Computed values

When Te substituting for Br in PtBr2I2 (C2/m) (1 in 10) is calculated with r2SCAN0 (remark: doubtful), the computed widest gap near the Fermi level is 1.164 eV and the computed gap between filled and empty levels is 1.164 eV. We ran r2SCAN+rVV10 on Ir substituting for As in BaNi2As2O8 (R-3) (1 in 8) and found that its computed widest gap near the Fermi level is 1.088 eV and its computed gap between filled and empty levels is 1.088 eV. We ran HISS on a neutral Br antisite on the I site in In₂SnBr₂I₂ (P-1, No. 2) (simulation box of 35 atoms) and found that its computed widest gap near the Fermi level is 1.901 eV and its computed gap between filled and empty levels is 1.901 eV. When Y substituting for Sr in SrSc₂TiO₆ (Pmn2₁, No. 31) (substituted fraction x = 1/4) is calculated with DFT-PBEsol, the computed widest gap near the Fermi level is 3.117 eV and the computed gap between filled and empty levels is 0.000 eV. When a neutral Sb antisite on the As site (site 2 of 2) in In₆P₂As₃Sb (P-4m2, No. 115) (simulation box of 24 atoms) is calculated with DFT (r2SCAN), the computed widest gap near the Fermi level is 0.214 eV and the computed gap between filled and empty levels is 0.214 eV. When SrI₄ (P-1, No. 2) is calculated with mBEEF, the computed widest gap near the Fermi level is 2.217 eV and the computed gap between filled and empty levels is 2.217 eV. We ran r2SCAN+D3(BJ)-ATM on a neutral Ag-on-La antisite in CaLaAgSe3 (Cmcm) (36-atom cell) (remark: doubtful: the cell's symmetry or starting geometry may have kept it from a lower structure) and found that its computed widest gap near the Fermi level is 1.365 eV and its computed gap between filled and empty levels is 0.173 eV. We ran hybrid DFT (HSE06) on Ga substituting for Ge (site 3 of 3) in Ge3Si (Pmc21) (1 in 24) and found that its computed widest gap near the Fermi level is 0.561 eV and its computed gap between filled and empty levels is 0.000 eV. When La substituting for Y in YScIn₂N₄ (P2₁/m, No. 11) (substituted fraction x = 1/4) is calculated with hybrid DFT (HSE06), the computed widest gap near the Fermi level is 2.010 eV and the computed gap between filled and empty levels is 2.010 eV. We ran optB88-vdW on Sn substituting for Ga in ordered In₀.₂Ga₀.₄Al₀.₄P (I-4m2, No. 119) (substituted fraction x = 1/6) and found that its computed widest gap near the Fermi level is 1.189 eV and its computed gap between filled and empty levels is 0.000 eV. We ran DFT-PBEsol on Zn substituting for Li in LiSr₂SiO₄F (P2₁/m, No. 11) (substituted fraction x = 1/4) and found that its computed widest gap near the Fermi level is 2.937 eV and its computed gap between filled and empty levels is 0.543 eV. We ran hybrid DFT (HSE06) on a neutral Se monovacancy in ordered CuGaSe₀.₅Te₁.₅ (C2, No. 5) (simulation box of 32 atoms) and found that its computed widest gap near the Fermi level is 0.949 eV and its computed gap between filled and empty levels is 0.949 eV. We ran hybrid DFT (HSE06) on Ag substituting for Hg (site 1 of 3) in BeHg5Te6 (Cm) (1 in 15) and found that its computed widest gap near the Fermi level is 0.495 eV and its computed gap between filled and empty levels is 0.000 eV. We ran HISS on Cu₂ZnGeTe₄ (I-42m, No. 121) (remark: doubtful) and found that its computed widest gap near the Fermi level is 0.824 eV and its computed gap between filled and empty levels is 0.824 eV. When C substituting for O (4-fold site) in Ca2Ga2O5 (Ima2) (1 in 20) is calculated with DFT-PBEsol, the computed widest gap near the Fermi level is 1.171 eV and the computed gap between filled and empty levels is 1.171 eV. When Ba6S5Te (C2/m) is calculated with r2SCAN+D3(BJ)-ATM, the computed widest gap near the Fermi level is 2.316 eV and the computed gap between filled and empty levels is 2.316 eV.